When a recoiling O atom in Al2O3 (corundum structure, bonded to 4 Al, 190-atom cell at 0 K, kicked along [1 -0.64 -0.36 -0.5], 54° from pointing at a bonded neighbour, on a line that passes 0.7 Å from the O atom 2.6 Å ahead, one trajectory after a recoil of 32.6 eV) is calculated with r²SCAN molecular dynamics, the instantaneous KE of the primary recoil (t = 2.84 fs) is 30.24 eV, the instantaneous KE of the primary recoil (t = 3.98 fs) is 28.21 eV, the instantaneous KE of the primary recoil (t = 5.75 fs) is 24.42 eV, the instantaneous KE of the primary recoil (t = 8.28 fs) is 19.08 eV, the instantaneous KE of the primary recoil (t = 12.66 fs) is 13.33 eV and the instantaneous KE of the primary recoil (t = 18.85 fs) is 9.51 eV.
When a struck C lattice atom in SiC [F-43m, cubic] (E_PKA = 24.8 eV, one run, T = 0 K, 184 atoms, CN = 4 (Si), initial velocity ≈3° off [110] and 33° off the PKA→bonded neighbor vector, impact parameter b = 0.2 Å to C 3.1 Å ahead) is calculated with r²SCAN molecular dynamics, the instantaneous KE of the primary recoil (t = 2.25 fs) is 21.97 eV, the instantaneous KE of the primary recoil (t = 3.39 fs) is 18.33 eV, the instantaneous KE of the primary recoil (t = 5.19 fs) is 12.72 eV, the instantaneous KE of the primary recoil (t = 7.29 fs) is 11.90 eV, the instantaneous KE of the primary recoil (t = 11.31 fs) is 9.74 eV and the instantaneous KE of the primary recoil (t = 16.66 fs) is 5.42 eV.
We ran r²SCAN molecular dynamics on a struck Si lattice atom in SiGe [F-43m, cubic] (one simulation of a primary knock-on atom with 4 bonds to germanium, 0 K cell of 144 atoms, launched with 18.8 eV roughly 3° off [100] and 53° from head-on toward a bonded neighbor, launch line passing 1.8 Å from the germanium atom 4.2 Å ahead) and found that its instantaneous KE of the primary recoil (t = 416.15 fs) is 0.34 eV and its instantaneous KE of the primary recoil (t = 622.75 fs) is 0.70 eV.
We ran r²SCAN molecular dynamics on a struck As lattice atom in GaAs [F-43m, cubic] (one simulation of a primary knock-on atom with 4 bonds to gallium, 0 K cell of 144 atoms, launched with 11.9 eV roughly 3° off [111] and 68° from head-on toward a bonded neighbor, launch line passing 2.1 Å from the gallium atom 4.2 Å ahead) and found that its instantaneous KE of the primary recoil (t = 59.28 fs) is 2.55 eV, its instantaneous KE of the primary recoil (t = 95.11 fs) is 0.69 eV, its instantaneous KE of the primary recoil (t = 140.11 fs) is 0.30 eV, its instantaneous KE of the primary recoil (t = 200.11 fs) is 0.00 eV, its instantaneous KE of the primary recoil (t = 305.11 fs) is 0.05 eV and its instantaneous KE of the primary recoil (t = 455.11 fs) is 0.25 eV.